rev-vdW-DF2 gives the reaction SiH3CH3* → CH3* + SiH3* on Co/Si-terminated CoSi(100) precovered with 3.2 Me-amd per nm² (1.56 nm² cell, Me-amd: N,N'-dimethylacetamidinate) (remark: the layer has a lower arrangement that the search missed) a C-Si bond length in the transition state (breaking bond) of 2.46 Å, an imaginary frequency of the transition state (magnitude, rigid slab) of 169 cm-1, a Bader charge on the adsorbate in the transition state (net) of -0.30 e and a zero-point energy contribution to the forward activation barrier of -0.08 eV.